amorphous InGaZnO4, O atom (bonded to 2 In and 2 Zn; 2.48 Å from the defect) at an O vacancy holding one H (charge -1; as H on metal; the missing O was bonded to 2 In and 1 Zn; nearest metals In at 1.8 Å, In at 1.9 Å, Zn at 2.2 Å, Ga at 2.8 Å and Ga at 3.0 Å); HSE06 on r2SCAN geometries (remark: such values missed their lab check; a learned potential made the glass; the structure isn't a minimum in HSE06; it may ionize in a larger cell; metals trap two of the electrons, and in HSE06 such forms are almost never as stable as charge +1); quadrupole coupling C_Q of ¹⁷O -3.01 MHz
amorphous In-Ga-Zn oxide (In:Ga:Zn = 5:1:6), O atom (bonded to 1 In and 3 Zn at 1.93 to 2.16 Å) (the higher in coupling of 2 such), defect-free, quenched sample 6; HSE06 on r2SCAN geometries (remark: such values missed their lab check; a learned potential made the glass); quadrupole coupling C_Q of ¹⁷O 2.66 MHz
amorphous Ga-Zn oxide (Ga:Zn = 1:1), O atom (bonded to 2 Ga and 1 Zn; 2.86 Å from the defect) at interstitial H (charge +1; as a hydroxyl; nearest metals Ga at 2.4 Å, Zn at 2.4 Å, Ga at 3.0 Å, Zn at 3.1 Å and Zn at 3.5 Å); LAK on r2SCAN geometries (remark: such values missed their lab check; a learned potential made the glass); quadrupole coupling C_Q of ¹⁷O -3.79 MHz
amorphous In₂O₃, O atom (bonded to 4 In; 3.08 Å from the defect) at an O vacancy (charge 0; the missing O was bonded to 4 In; nearest metals In at 2.0 Å, In at 2.1 Å, In at 2.3 Å, In at 2.8 Å and In at 3.4 Å); r2SCAN (remark: such values missed their lab check; a learned potential made the glass; the structure isn't a minimum in HSE06; it may ionize in a larger cell); quadrupole coupling C_Q of ¹⁷O -1.47 MHz; field-gradient asymmetry η 0.48
amorphous ternary oxide containing indium and gallium in a mole ratio of 1 to 5, O atom (bonded to 3 Ga; 3.47 Å from the defect) at interstitial H (charge -1; as a hydroxyl; nearest metals Ga at 2.4 Å, Ga at 2.7 Å, In at 2.7 Å, Ga at 2.8 Å and In at 3.2 Å); r2SCAN (remark: such values missed their lab check; a learned potential made the glass; it may ionize in a larger cell; metals trap two of the electrons, and in HSE06 such forms are almost never as stable as charge +1); quadrupole coupling C_Q of ¹⁷O 6.38 MHz; field-gradient asymmetry η 0.36
non-crystalline In–Ga–Zn oxide with [In]:[Ga]:[Zn] = 1:4:1, O atom (bonded to 2 Ga and 1 Zn at 1.83 to 1.94 Å), sample 6, generated by quenching, no defect introduced; HSE06 on r2SCAN geometries (remark: such values missed their lab check; a learned potential made the glass); quadrupole coupling C_Q of ¹⁷O 5.05 MHz
non-crystalline In–Ga–Zn oxide with [In]:[Ga]:[Zn] = 3:2:1, O atom (bonded to 1 In, 1 Ga and 2 Zn; 3.15 Å from the defect) at an O vacancy (charge 0; the missing O was bonded to 2 In, 1 Ga and 1 Zn; nearest metals Zn at 1.5 Å, Ga at 1.7 Å, In at 2.2 Å, In at 2.7 Å and In at 3.2 Å); HSE06 on r2SCAN geometries (remark: such values missed their lab check; a learned potential made the glass; the sign means little, as η is near 1); quadrupole coupling C_Q of ¹⁷O -1.44 MHz
amorphous ternary oxide containing indium and zinc in a mole ratio of 1 to 5, O atom (bonded to 4 Zn; 3.41 Å from the defect) at an O vacancy (charge +2; the missing O was bonded to 1 In and 3 Zn; nearest metals Zn at 2.0 Å, Zn at 2.2 Å, Zn at 2.5 Å, In at 2.6 Å and In at 3.3 Å); r2SCAN (remark: such values missed their lab check; a learned potential made the glass); quadrupole coupling C_Q of ¹⁷O 2.08 MHz; field-gradient asymmetry η 0.36
amorphous ternary oxide containing indium and zinc in a mole ratio of 5 to 1, O atom (bonded to 4 In; 2.95 Å from the defect) at an O vacancy holding one H (charge +1; as H on metal; the missing O was bonded to 3 In and 1 Zn; nearest metals In at 2.1 Å, In at 2.2 Å, In at 2.6 Å, Zn at 3.3 Å and In at 3.4 Å); LAK on r2SCAN geometries (remark: such values missed their lab check; a learned potential made the glass; the sign means little, as η is near 1); quadrupole coupling C_Q of ¹⁷O 1.27 MHz
amorphous ternary oxide containing indium and zinc in a mole ratio of 1 to 2, O atom (bonded to 1 In and 3 Zn at 1.97 to 2.44 Å), sample 3, generated by quenching, no defect introduced; HSE06 on r2SCAN geometries (remark: such values missed their lab check; a learned potential made the glass); quadrupole coupling C_Q of ¹⁷O 2.79 MHz
amorphous Ga₂O₃, O atom (bonded to 3 Ga; 3.93 Å from the defect) at interstitial H (charge -1; as a hydroxyl; nearest metals Ga at 2.4 Å, Ga at 2.5 Å, Ga at 2.8 Å, Ga at 3.0 Å and Ga at 3.0 Å); LAK on r2SCAN geometries (remark: such values missed their lab check; a learned potential made the glass; metals trap two of the electrons; includes a lasting rearrangement of the glass); quadrupole coupling C_Q of ¹⁷O 4.65 MHz
amorphous ternary oxide containing gallium and zinc in a mole ratio of 1 to 2, O atom (bonded to 2 Ga and 1 Zn; 3.59 Å from the defect) at an O vacancy (charge 0; the missing O was bonded to 2 Ga and 2 Zn; nearest metals Ga at 1.5 Å, Zn at 1.5 Å, Ga at 1.9 Å, Zn at 2.9 Å and Ga at 3.5 Å); HSE06 on r2SCAN geometries (remark: such values missed their lab check; a learned potential made the glass); quadrupole coupling C_Q of ¹⁷O -3.85 MHz